DFT results

## Nb$_2$Au (space group #129), Au-197 Moessbauer spectrometry
r2SCAN meta-GGA results
Au quadrupole splitting: -1.14 mm/s
V$_{zz}$ at the Au nucleus: -10.8 ×10²¹ V/m²
(V$_{xx}$ − V$_{yy}$)/V$_{zz}$ at the Au site: 0.00

## Ca$_4$Bi$_2$O$_9$ (space group #165)
r2SCAN meta-GGA results
dimensionless Fröhlich hole–phonon coupling constant: 4.21
hole-polaron binding energy E$_b$: 284 meV
h⁺ polaron eff. mass: 14 m0

## ScZr$_2$Mn (space group #139)
r2SCAN with spin–orbit coupling results
Mn orbital moment for magnetization along the c axis: -0.002 Bohr magnetons
orbital moment of Sc for a-axis magnetisation: -0.008 Bohr magnetons
orbital moment of Mn for a-axis magnetisation: 0.000 Bohr magnetons

## alpha-BiB3O6 (space group C2), at 300 K
r2SCAN meta-GGA results
κ$_L$ ∥ a (within one 100 nm grain): 6.9 W/m·K
intragranular κ$_{lat}$ along the b axis (grain size 100 nm): 3.0 W/m·K
phonon thermal conductivity in the c direction inside one 100 nm grain: 2.7 W/m·K

## Ta2V3Ir (space group P63/mmc)
r2SCAN meta-GGA results
absolute value of eQV_zz/h at the iridium nucleus: 287 MHz
highest Ir NQR frequency: 143 MHz

## Pr3RuCl3 (space group Pnma)
r2SCAN+rVV10 results
total magnetic moment μ$_{tot}$ excluding 4f electrons: 0.00 μB per formula unit

## non-crystalline Sb$_{59}$Te$_{12}$S$_{29}$
r2SCAN with HSE06's shift results
remark: a learned potential made the glass; this method failed a lab check: Tauc gap, between like materials
computed optical band gap (Tauc): 0.584 eV

## Fe(C$_4$H$_4$N$_8$)(SCN)$_2$·2H$_2$O (space group #2)
r2SCAN with spin–orbit coupling results
remark: The undoped crystal's own electrons and holes change the coefficient by 10 μV/K or more up to 10¹⁹ per cm³ at 600 K and up to 10²⁰ at 900 K, and the second set's often at heavier doping and lower temperature too. Those values hang on the gap, and on giving electrons and holes the same relaxation time. r2SCAN usually makes a gap too narrow; The holes are so heavy that they may hop rather than move in bands, which the calculation assumes
intrinsic Seebeck coefficient along the least conductive principal axis at 300 K: -754 μV K⁻¹

## CuAl$_2$S$_4$ (space group #121)
HSE06 hybrid DFT results
computed energy band gap: 0.19 eV

## Zr$_4$AuGeC$_2$ (space group #187), Au-197 Moessbauer spectrometry
r2SCAN meta-GGA results
Au quadrupole splitting: -3.15 mm/s
V$_{zz}$ at the Au nucleus: -29.7 ×10²¹ V/m²
(V$_{xx}$ − V$_{yy}$)/V$_{zz}$ at the Au site: 0.00

## Sc$_4$Co$_3$Pt (space group #47)
r2SCAN with spin–orbit coupling results
Pt orbital moment for magnetization along the c axis: 0.022 Bohr magnetons

## CaLaAg (space group #107)
r2SCAN meta-GGA results
Drude plasma energy ħΩ_p: 2.66 eV
root-mean-square Fermi velocity: 3.48 ×10⁵ m/s
product of electrical resistivity ρ and carrier mean free path λ: 26.0 ×10⁻¹⁶ Ω m²
minimum plasma frequency: 1.03 eV
maximum plasma frequency: 3.18 eV
ρλ along the most favorable axis: 18.7 ×10⁻¹⁶ Ω m²

## BaYMnTe4 (space group P21/m)
r2SCAN+rVV10 shifted to the HSE06 gap results
direct absorption coefficient at 589 nm: 14 per μm

## CaAlIrO$_6$ (space group #163)
r2SCAN meta-GGA results
V$_{zz}$ at the Ir nucleus: 9.95 ×10²¹ V/m²
(V$_{xx}$ − V$_{yy}$)/V$_{zz}$ at the Ir site: 0.41
absolute value of eQV_zz/h at the iridium nucleus: 196 MHz
highest Ir NQR frequency: 101 MHz

## Sb(0001)/graphite-structured C(0001) interface
r2SCAN+rVV10 results
remark: this method failed its lab check
interfacial cleavage energy: 0.27 J m-2
adhesion work (no more than twice the surface energy of the metal): 0.27 J m-2
experimental value: Sb on C (diamond): work of adhesion = 0.18 J/m² (liquid metal, contact angle)

## MnNi$_4$Rh (space group #12)
r2SCAN with spin–orbit coupling results
orbital moment μ$_L$ of Mn for b-axis magnetisation: 0.013 Bohr magnetons
orbital moment μ$_L$ of Rh for b-axis magnetisation: 0.054 Bohr magnetons
μ$_{orb}$ of Mn (spins ∥ [3 0 $\bar{4}$]): 0.020 Bohr magnetons
μ$_{orb}$ of Rh (spins ∥ [3 0 $\bar{4}$]): 0.033 Bohr magnetons